Computed values

According to RPBE//rev-vdW-DF2, MoO2I2 on the (110) surface of molybdenum precovered with 5.3 iodine atoms per nm² (1.12 nm² surface supercell) (remark: the same calculation in rev-vdW-DF2 missed its lab check on clean surfaces; the layer rearranges into a higher form than its reference, and a lower one may exist) has a binding energy to the surface (negative if bound) of -0.36 eV.
At the HSE06 ΔSCF on r2SCAN geometries level, As on Te's site next to As on Te's site in zinc-blende CdTe [F-43m] (charge +2, atom: As with 1 As at 2.45 Å and 3 Cd at 2.58 to 2.68 Å, part of the defect) (remark: such values missed their lab check) shows an As 3d core-level shift with respect to As_Te in the -1 charge state of 1.62 eV.
According to CCSD(T)//ωB97X-D3(BJ), the gas-phase conversion of GaF3 to Ga(PH2)F2 via protonolysis by PH3 with release of HF (remark: the same calculation in ωB97M-V missed its lab check on activation energies; its basis overbinds saddles with such heavy atoms, so the barrier is probably too low) has an activation enthalpy at 298 K relative to the separated reactants on the singlet surface of 41.4 kJ/mol.
At the B3LYP-D4/C-PCM level, the second transition state in the aqueous cleavage of the Si-O bond of Si(CH3)2(OH)-OSiH3 (a low-k organosilicate cluster model) by H2F3⁻ (3 further explicit waters, etchant at 1 mol/L, associative path; at this point: Si-O breaks and H transfer) shows a Si(central)–O(leaving) bond length of 1.932 Å and an absolute value of the imaginary frequency of 545 cm⁻¹.
According to r²SCAN, the bound Ar–vacancy pair, with the vacancy on the Si site, in Ti5Si3 [P63/mcm] (Ar at a site neighboring 8 Ti) (remark: not checked against measurements) has an E_b of interstitial Ar to the vacancy (no ZPE, E_b > 0 for attraction) of 0.80 eV and a vacancy trapping energy of interstitial argon with zero-point correction (positive when trapping is favorable) of 0.81 eV.
According to HSE06-D3(BJ)//r2SCAN+rVV10, the etch reaction AlF3(s) + 2 iPrOH(g) → AlF(OiPr)2(g) + 2 HF(g) of AlF3 bulk phase [R-3c] (remark: only r2SCAN+rVV10 has a lab check's verdict) has an energy of the overall reaction per atom removed of 4.03 eV.
According to harmonic transition-state theory on optB88-vdW//rev-vdW-DF2, the reaction Rh(EtCp)(chd)* → Rh(cyclo[C(CHCH3)CHCHCHCH])(chd)* + H* on Rh(211) precovered with 1.1 (EtCp) per nm² (1.78 nm² cell, chd: 1,3-cyclohexadiene) (remark: the same calculation in rev-vdW-DF2 missed its lab check on clean surfaces' barriers; DFT didn't follow the whole path; may be too fast, as any rise to the separated fragments isn't counted) has a base-10 logarithm of the reaction probability per incident gas molecule at 300 °C, if not blocked by the layer of 0.0.
According to CCSD(T)//ωB97X-D3(BJ), the gas-phase dissociative electron attachment e⁻ + Mg(EtCp)(OH) → Mg(EtCp) + OH⁻ (remark: not checked against measurements) has a thermodynamic threshold energy at 0 K of 2.94 eV.
According to DD-PBE0 on r2SCAN geometries, an added Cr atom in a-SiCN:H (H content 39 at.%) (average of the lowest-energy sites of the cells) (remark: not checked against measurements; the glass is a bond-switching model) has an E(+/2+) - E_VBM of 2.13 eV and an E(0/+) - E_VBM of 2.68 eV.
At the r2SCAN-D4/SMD//B3LYP-D4 level, the aqueous oxidation of the Si-Sb bond of SiH2(OH)-SbH2 (a cluster model of antimony-doped silicon) by peracetic acid (microsolvated by 3 additional H2O, c(etchant) = 1 mol/L, oxidation in multiple steps) (remark: this method missed its lab check) shows a Gibbs free energy of the intermediate (adduct) relative to the separated reactants at 25 °C of 58.8 kJ/mol and a ΔG of the second saddle point relative to separated reactants, Sb-O bond formation, Si-Sb and O-O bond rupture, 2 H transfers, 25 °C of 47.5 kJ/mol.
According to G0W0@ωB97X-D3(BJ)//ωB97X-D3(BJ), gaseous Pb(OH)2 (name: dihydroxolead) has an ionisation energy of occupied level 1, counted from the highest, degenerate levels grouped of 10.1 eV.
At the r2SCAN with a full core hole level, an O atom (neighbours Ga at 1.86 Å (which has 4 O), Ga at 1.88 Å (4 O), Zn at 2.04 Å (4 O); 3.5 Å from the defect) at an O vacancy (charge 0; the missing O was bonded to 2 Ga and 1 Zn; nearest metals Ga at 1.2 Å, Ga at 1.7 Å, Zn at 2.7 Å, Ga at 3.1 Å and Zn at 3.3 Å) in amorphous Ga-Zn oxide (Ga:Zn = 1:1) (1 eV broadening, energy scale calibrated to ZnO's measured peak) (remark: not checked against measurements; a learned potential made the glass) shows a X-ray absorption cross-section σ at O K-edge peak 1 of 3 of 1.33 Mb, an O K-edge absorption cross section at the 2nd of 3 peaks of 1.00 Mb and an oxygen K-edge X-ray absorption cross section at peak 3 of 3 of 0.48 Mb.
At the PBEsol ΔSCF on HSE06 geometries level, a Si atom (bonded to 1 H at 1.75 Å and 4 C at 1.90 to 1.96 Å; bonded to the added H; 5.2 Å into the 4H-SiC from the interface) at interstitial H (charge -1; 3.8 Å into the 4H-SiC from the interface) in a stack of nitrided SiO2 film on a 4H-SiC(11-20) substrate (remark: atoms' shifts narrowly missed their lab check; one small model of the interface; the frozen core made Si's shifts 12% too large in test molecules) shows a defect-induced shift in the Si 2p binding energy of the same atom of -0.58 eV, a Si 2p core-level shift in the initial-state approximation, with respect to the same atom in the absence of the defect of -0.51 eV and a final-state contribution to the Si 2p core-level shift relative to the same atom without the defect of -0.07 eV.
According to RPBE-D3(0) on r2SCAN+rVV10 geometries, one Si atom on free-standing single-layer 1H-WS2 with an opposite-face S divacancy of minimal separation (remark: barely checked against measurements) has an E_b (most stable site, vs. free atom, positive when bound) of 3.52 eV and a ΔE_trap at the deepest site (relative to a pristine-sheet adatom, negative if trapped) of -2.11 eV.
At the r2SCAN+rVV10 level, a supported Mn_4 cluster on bare MgO(100) (no chemical reaction with the support) (remark: this method missed its lab check) shows a heaped or upright form energy, taken relative to the flat-lying form of -0.03 eV.
According to harmonic transition-state theory on r2SCAN+rVV10//rev-vdW-DF2, the reaction Al(CH3CH(CH2)CH3)(Cp)* → Al(CH3CH(CH2)CH3)* + (Cp)* on Al-terminated Ni2Al3(10-11) (remark: the same calculation in rev-vdW-DF2 missed its lab check on barriers; no saddle, as the path falls straight to the products) has a log10(k_1/s⁻¹), forward step, T = 200 °C of 10.4, a log10(k_1/s⁻¹), forward step, T = 300 °C of 11.0, a log10(k_1/s⁻¹), forward step, T = 400 °C of 11.4 and a log10 k_b (s⁻¹ per site, unit coverages) at 300 °C of 3.3.